At the DFT-r2SCAN level, Ga₃BAs₄ in P3m1 shows a volumetric mass density of 5.263 g cm⁻³, a nearest-neighbor distance averaged over all atoms of 2.311 Å, a lattice parameter a of 3.846 Å, a unit cell dimension c of 12.80 Å and a ⟨dNN⟩ (B site, 4-fold coordination) of 2.261 Å. At the BEEF-vdW level, YHf₂Al₄ in I4/mmm (biaxial ε∥ = +0.8%, (001) plane) shows a theoretical E_gap of 0.00 eV. According to DFT-r2SCAN, Ir₄Co₅Ni in P4/mmm has a cell volume per atom of 12.6 Å^3/atom. Experiment gives unstrained GaS (hexagonal, P63/mmc) a smallest direct gap of 3.05 eV. At the rev-vdW-DF2 level, beta-gallium(II) sulfide (under uniaxial strain of +0.75% in the [112̄0] direction) shows a theoretical minimum direct energy gap of 1.373 eV. At the rVV10 level, C₂₀H₁₂N₄NiS₈ in P1̄ (external pressure of 3 GPa) shows a lattice parameter a of 5.552 Å, a unit-cell edge length b of 7.180 Å, a unit cell dimension c of 12.86 Å, a volumetric mass density of 2.109 g cm⁻³, a nearest-neighbor distance averaged over all atoms of 1.306 Å and a distance from carbon to the closest atom in its first coordination shell of 1.090 Å. At the DFT (LDA) level, La₄SnAsTe₂ in P2/m shows a density of states within about 0.2 eV of the Fermi energy of 0.341 states/eV per atom. According to PET-MAD-S 1.6+D3(BJ) (machine-learned potential), Fr₂KI₃ in P3̄m1 (P3m1-type order, 33% pairs of dissimilar atoms) has a cell volume per atom of 54.2 Å^3/atom. At the DFT-PBEsol level, MnCu3Zn4 in P4/mmm (+0.75% biaxial strain in the (100) plane) shows a cell volume per atom of 12.5 Å^3/atom. At the DFT-r2SCAN level, SrNiRuSn₂ in P4/nmm shows an E_form of -0.30 eV per atom. At the PET-OMAD-S (machine-learned potential) level, AgCuHgGeTe₄ in I4̄ shows a lowest zone-center optical phonon frequency (negative if imaginary) of 27.14 cm-1. According to DFT-r2SCAN, defect chalcopyrite manganese gallium selenide ([001] axis strained by +1%, remaining dimensions unchanged) has a net magnetic moment μ of 0.71 Bohr magnetons per atom. According to DFT-HSE06, BaSrAu₂S₂F₂ in P4mm has a cell volume per atom of 19.9 Å^3/atom.